Computed values

Within r2SCAN+rVV10, single Zn atom on free-standing graphene with a C monovacancy (at the first-order saddle point of the penetration path) is found to have a distance from the sheet's mid-plane of 0.03 Å, an electrons lost by Zn according to Bader charge analysis of 0.89 e, a local magnetic moment on the Zn atom from Hirshfeld partitioning of 0.11 Bohr magnetons, a net magnetic moment (spin) of 0 Bohr magnetons, a minimum Zn–C distance of 1.74 Å and a distortion energy of the sheet of 2.31 eV. one Ne atom on free-standing graphene with a six-atom hole (one ring) whose 6 rim atoms each carry one H (at the maximum of the minimum-energy path through the sheet) was studied in r2SCAN+rVV10, where its distance from the midplane of the sheet equals 0.01 Å, its distance to the defect center projected onto the sheet plane equals 0.01 Å, its atoms-in-molecules (Bader) charge of the neon atom equals -0.03 e, its d_min(guest Ne–sheet H) equals 1.91 Å, its enlargement of the opening, measured as the mean in-plane movement of the guest's nearest neighbours away from it equals 0.05 Å and its maximum atomic displacement in the sheet equals 0.77 Å.